With r2SCAN+rVV10, we obtain for the reaction 2 C8H17S* → C16H34S* + S* at a full inhibitor layer of 1-octanethiol (bound by OctSH → C8H17S* + ½ H2; 5.6 per nm²) on bare TiN(100) surface (in-plane cell area 1.78 nm²) (remark: this method missed its lab check on layers' densities and losses; a higher saddle may lie on the way) an activation barrier of 1.98 eV.
Calculations on the reaction Ru(EtCp)2 → C14H17Ru* + H* (by C-H scission; Ru(EtCp)2 = bis(ethylcyclopentadienyl)ruthenium) at a full inhibitor layer of pyridine (bound by pyridine → C5H4N* + H*; 2.0 per nm²) on amorphous MoO3, OH coverage 4.1 nm⁻² (native MoOx model) (in-plane cell area 1.46 nm²) with optB88-vdW//r2SCAN+rVV10 (remark: not checked against measurements; a higher saddle may lie on the way; a structure isn't fully relaxed; from a constrained structure, not a true saddle; its electronic state is in doubt; one patch of a glass that a learned potential made) yield a transition-state energy (relative to the separated reactants) of 2.38 eV, an activation barrier (from the adsorbed state) of 3.72 eV and a shift of the transition-state energy by the inhibitor (inhibited less uninhibited surface, each at its best site) of 2.51 eV.
With transition-state theory on optB88-vdW//r2SCAN+rVV10, we obtain for MoCl5 adsorbed on a full inhibitor layer of 3-hexyne (bound by hexyne + H* → C6H11*; 2.7 per nm²), less one molecule per cell, on W native oxide, modeled as a-WO3 with 4.1 OH/nm² (1.46 nm² surface unit cell, gas-phase pressure of 10 Pa) (remark: not checked against measurements; one patch of a glass that a learned potential made; with estimated vibrations) a log10 of the equilibrium fractional coverage by the intact molecule, ignoring reactions (400 °C) of -6.8.
Calculations on H2O adsorbed on a full inhibitor layer of diethyl sulfide (bound by Et2S → C4H9S* + ½ H2; 2.7 per nm²) on Cu (111), bare (in-plane cell area 1.48 nm²) with rev-vdW-DF2//r2SCAN+rVV10 (remark: r2SCAN+rVV10 missed its lab check on layers' densities and losses) yield a molecular adsorption energy (negative if bound) of -0.36 eV.